DFT results

We ran r²SCAN on hexagonal MgCuIn (#189) and found that its states at the Fermi level per eV per atom of its element (Cu 3d) is 0.058, its states at the Fermi level per eV per atom of its element (In 5s) is 0.075 and its states at the Fermi level per eV per atom of its element (In 5p) is 0.43.
We ran r²SCAN on monoclinic Sc₂Pd₂Al₃ (#12) and found that its states at the Fermi level per eV per atom of its element (Sc 3d) is 1.04, its states at the Fermi level per eV per atom of its element (Pd 4d) is 0.18 and its states at the Fermi level per eV per atom of its element (Al 3p) is 0.41.
When triclinic BaZnGa (#2) is calculated with r²SCAN, the states at the Fermi level per eV per atom of its element (Ba 5d) is 0.46, the states at the Fermi level per eV per atom of its element (Zn 3d) is 0.008, the states at the Fermi level per eV per atom of its element (Ga 4s) is 0.024 and the states at the Fermi level per eV per atom of its element (Ga 4p) is 0.44.
We ran r²SCAN on tetragonal Sc₂Mg₃Zr (#123) and found that its states at the Fermi level per eV per atom of its element (Sc 3d) is 1.19 and its states at the Fermi level per eV per atom of its element (Zr 4d) is 1.09.
When TaIr3In2 (P4/mmm) is calculated with r²SCAN, the states at the Fermi level per eV per atom of its element (Ta 5d) is 1.32, the states at the Fermi level per eV per atom of its element (Ir 5d) is 0.44, the states at the Fermi level per eV per atom of its element (In 5s) is 0.037 and the states at the Fermi level per eV per atom of its element (In 5p) is 0.14.
When rhombohedral BaMgZnGa (#160) is calculated with r²SCAN, the states at the Fermi level per eV per atom of its element (Ba 5d) is 1.08, the states at the Fermi level per eV per atom of its element (Zn 3d) is 0.008, the states at the Fermi level per eV per atom of its element (Ga 4s) is 0.027 and the states at the Fermi level per eV per atom of its element (Ga 4p) is 0.83.
We ran r²SCAN on orthorhombic TiAl₅ (#65) and found that its states at the Fermi level per eV per atom of its element (Ti 3d) is 1.56 and its states at the Fermi level per eV per atom of its element (Al 3p) is 0.30.
We ran r²SCAN on orthorhombic La₄Au₃Sn (#25) and found that its states at the Fermi level per eV per atom of its element (La 5d) is 1.08, its states at the Fermi level per eV per atom of its element (La 4f) is 0.11, its states at the Fermi level per eV per atom of its element (Au 5d) is 0.067, its states at the Fermi level per eV per atom of its element (Sn 5s) is 0.025 and its states at the Fermi level per eV per atom of its element (Sn 5p) is 0.44.
We ran r²SCAN+rVV10 on Cs6AuH4 (Cmcm) and found that its states at the Fermi level per eV per atom of its element (Au 5d) is 0.005 and its states at the Fermi level per eV per atom of its element (H 1s) is 0.039.
We ran r²SCAN on hexagonal YCo₆Sn₆ (#191) and found that its states at the Fermi level per eV per atom of its element (Y 4d) is 0.63, its states at the Fermi level per eV per atom of its element (Co 3d) is 0.91, its states at the Fermi level per eV per atom of its element (Sn 5s) is 0.048 and its states at the Fermi level per eV per atom of its element (Sn 5p) is 0.19.
When orthorhombic Mo₉Se₁₁ (#63) is calculated with r²SCAN, the states at the Fermi level per eV per atom of its element (Mo 4d) is 0.79 and the states at the Fermi level per eV per atom of its element (Se 4p) is 0.32.
When orthorhombic La₂AuZn₃ (#69) is calculated with r²SCAN, the states at the Fermi level per eV per atom of its element (La 5d) is 1.22, the states at the Fermi level per eV per atom of its element (La 4f) is 0.15, the states at the Fermi level per eV per atom of its element (Au 5d) is 0.061 and the states at the Fermi level per eV per atom of its element (Zn 3d) is 0.010.
When hexagonal CeNiIn (#189) is calculated with r²SCAN, the states at the Fermi level per eV per atom of its element (Ce 5d) is 0.52, the states at the Fermi level per eV per atom of its element (Ce 4f) is 2.79, the states at the Fermi level per eV per atom of its element (Ni 3d) is 0.31, the states at the Fermi level per eV per atom of its element (In 5s) is 0.027 and the states at the Fermi level per eV per atom of its element (In 5p) is 0.43.
When orthorhombic TiRh₄Ir (#65) is calculated with r²SCAN, the states at the Fermi level per eV per atom of its element (Ti 3d) is 0.52, the states at the Fermi level per eV per atom of its element (Rh 4d) is 1.01 and the states at the Fermi level per eV per atom of its element (Ir 5d) is 0.54.
We ran r²SCAN on tetragonal TaVIr₂ (#123) and found that its states at the Fermi level per eV per atom of its element (Ta 5d) is 0.46, its states at the Fermi level per eV per atom of its element (V 3d) is 1.01 and its states at the Fermi level per eV per atom of its element (Ir 5d) is 0.29.
We ran r²SCAN+rVV10 on orthorhombic In₂Bi (#69) and found that its states at the Fermi level per eV per atom of its element (In 5s) is 0.11, its states at the Fermi level per eV per atom of its element (In 5p) is 0.26, its states at the Fermi level per eV per atom of its element (Bi 6s) is 0.040 and its states at the Fermi level per eV per atom of its element (Bi 6p) is 0.45.
When orthorhombic Sc₄GeSe₂ (#63) is calculated with r²SCAN, the states at the Fermi level per eV per atom of its element (Sc 3d) is 0.98, the states at the Fermi level per eV per atom of its element (Ge 4s) is 0.006, the states at the Fermi level per eV per atom of its element (Ge 4p) is 0.073 and the states at the Fermi level per eV per atom of its element (Se 4p) is 0.052.
When cubic Ce₆PuCoSn₂ (#225) is calculated with r²SCAN, the states at the Fermi level per eV per atom of its element (Sn 5p) is 0.10.
We ran r²SCAN on orthorhombic YCo₂SnC (#63) and found that its states at the Fermi level per eV per atom of its element (Y 4d) is 0.32, its states at the Fermi level per eV per atom of its element (Co 3d) is 0.68, its states at the Fermi level per eV per atom of its element (Sn 5s) is 0.018, its states at the Fermi level per eV per atom of its element (Sn 5p) is 0.18 and its states at the Fermi level per eV per atom of its element (C 2p) is 0.24.
We ran r²SCAN on rhombohedral CaMg₂Pd₄Sn (#166) and found that its states at the Fermi level per eV per atom of its element (Ca 3d) is 0.27, its states at the Fermi level per eV per atom of its element (Pd 4d) is 0.18, its states at the Fermi level per eV per atom of its element (Sn 5s) is 0.056 and its states at the Fermi level per eV per atom of its element (Sn 5p) is 0.54.
We ran r²SCAN on monoclinic Sr₅Au₂ (#15) and found that its states at the Fermi level per eV per atom of its element (Sr 4d) is 0.79 and its states at the Fermi level per eV per atom of its element (Au 5d) is 0.036.
We ran r²SCAN on orthorhombic GdMnB₄ (#55) and found that its states at the Fermi level per eV per atom of its element (Gd 5d) is 0.14, its states at the Fermi level per eV per atom of its element (Gd 4f) is 0.034, its states at the Fermi level per eV per atom of its element (Mn 3d) is 0.65 and its states at the Fermi level per eV per atom of its element (B 2p) is 0.087.
When orthorhombic Cs₂NaGeSb₂ (#72) is calculated with r²SCAN+rVV10, the states at the Fermi level per eV per atom of its element (Ge 4s) is 0.30, the states at the Fermi level per eV per atom of its element (Ge 4p) is 0.068, the states at the Fermi level per eV per atom of its element (Sb 5s) is 0.004 and the states at the Fermi level per eV per atom of its element (Sb 5p) is 0.46.
We ran r²SCAN on monoclinic YAg₂SnS₄ (#10) and found that its states at the Fermi level per eV per atom of its element (Ag 4d) is 0.042, its states at the Fermi level per eV per atom of its element (Y 4d) is 0.11, its states at the Fermi level per eV per atom of its element (Sn 5s) is 0.35, its states at the Fermi level per eV per atom of its element (Sn 5p) is 0.042 and its states at the Fermi level per eV per atom of its element (S 3p) is 0.15.
When tetragonal HfTa₄Mn₅ (#123) is calculated with r²SCAN, the states at the Fermi level per eV per atom of its element (Hf 5d) is 0.15, the states at the Fermi level per eV per atom of its element (Ta 5d) is 0.11 and the states at the Fermi level per eV per atom of its element (Mn 3d) is 0.53.
When Lu3Pt (Pnma) is calculated with r²SCAN, the states at the Fermi level per eV per atom of its element (Lu 5d) is 0.96, the states at the Fermi level per eV per atom of its element (Lu 4f) is 0.003 and the states at the Fermi level per eV per atom of its element (Pt 5d) is 0.16.
When tetragonal Sc₂Pd₂In (#127) is calculated with r²SCAN, the states at the Fermi level per eV per atom of its element (Sc 3d) is 0.56, the states at the Fermi level per eV per atom of its element (Pd 4d) is 0.090, the states at the Fermi level per eV per atom of its element (In 5s) is 0.029 and the states at the Fermi level per eV per atom of its element (In 5p) is 0.45.
We ran r²SCAN on YSc2AgC (P4/mmm) and found that its states at the Fermi level per eV per atom of its element (Y 4d) is 0.77, its states at the Fermi level per eV per atom of its element (Sc 3d) is 0.53, its states at the Fermi level per eV per atom of its element (Ag 4d) is 0.066 and its states at the Fermi level per eV per atom of its element (C 2p) is 0.056.
We ran r²SCAN on BaZn3Ge2 (C2/m) and found that its states at the Fermi level per eV per atom of its element (Ba 5d) is 0.20, its states at the Fermi level per eV per atom of its element (Zn 3d) is 0.008, its states at the Fermi level per eV per atom of its element (Ge 4s) is 0.035 and its states at the Fermi level per eV per atom of its element (Ge 4p) is 0.23.
We ran r²SCAN on rhombohedral Sr₃Pd₆PtB₂ (#166) and found that its states at the Fermi level per eV per atom of its element (Sr 4d) is 0.17, its states at the Fermi level per eV per atom of its element (Pd 4d) is 0.10, its states at the Fermi level per eV per atom of its element (Pt 5d) is 0.13 and its states at the Fermi level per eV per atom of its element (B 2p) is 0.29.
We ran r²SCAN on orthorhombic ScMgNi (#63) and found that its states at the Fermi level per eV per atom of its element (Sc 3d) is 0.77 and its states at the Fermi level per eV per atom of its element (Ni 3d) is 0.37.
When monoclinic Mn₂Au₈Al (#12) is calculated with r²SCAN, the states at the Fermi level per eV per atom of its element (Mn 3d) is 0.27, the states at the Fermi level per eV per atom of its element (Au 5d) is 0.065 and the states at the Fermi level per eV per atom of its element (Al 3p) is 0.36.